Computed values

DFT-HSE06 predicts that monoclinic NbTlO4 in P2/c, #13 has a calculated band gap Eg of 3.62 eV.
In experiments on TeO2 (amorphous), the optical gap is 3.79 eV (bulk glass). DFT-r2SCAN predicts that orthorhombic TeO2 (tellurium dioxide) in Pbcn, #60 has a calculated band gap Eg of 2.96 eV.